Simulation summary

Formula  Method  Remark  n-type barrier height [eV]  p-type barrier height [eV]
Ba on AlP(001)  r2SCAN with HSE06 band edges  this method failed a lab check: a barrier's change between two contacts on one III–V crystal; this method failed a lab check: a barrier's change between two nitrides or other such compounds on Si or Ge  0.66  1.60
Nb4N5 in contact with 3C-SiC (001)  r2SCAN with HSE06 band edges  this method failed its lab check  1.03  1.20
thorium mononitride (100) [Fm-3m] on lanthanum zirconate (110) [Fd-3m]  r2SCAN+rVV10 with HSE06 band edges  this method failed a lab check: a barrier's change between two metals on one substrate  0.89  4.65
Sr5Si3 in contact with zinc selenide (110)  r2SCAN with HSE06 band edges  this method failed its lab check  0.66  1.63
Pt5Ga3 in contact with CdZnTe2 (110)  r2SCAN with HSE06 band edges  this method failed its lab check  0.57  0.90
LaCd (110) [Pm-3m] on scandium oxide (110) [Ia-3]  r2SCAN+rVV10 with HSE06 band edges  this method failed a lab check: a barrier's change between two metals on one substrate  1.19  4.49
1L-MoS2/zirconium (0001) interface  r2SCAN+rVV10 with HSE06 band edges  this method failed a lab check: a barrier's change between two contacts, against spectra  0.817  1.26
Fm-3m Pt(110) on Ia-3 Sc2O3(110)  r2SCAN+rVV10 with HSE06 band edges  this method failed a lab check: a barrier's change between two metals on one substrate  2.60  3.09
niobium trialuminide in contact with F-terminated diamond (110)  r2SCAN with HSE06 band edges  this method failed its lab check  2.25  3.05
TiPt3 in contact with InGaAs2 (001)  r2SCAN with HSE06 band edges  this method failed its lab check  0.01  0.50
molybdenum phosphide in contact with β-Ga2O3 (001)  r2SCAN with HSE06 band edges  this method failed its lab check  0.27  3.91
Ta2Ni in contact with zinc selenide (110)  r2SCAN with HSE06 band edges  this method failed its lab check  0.82  1.47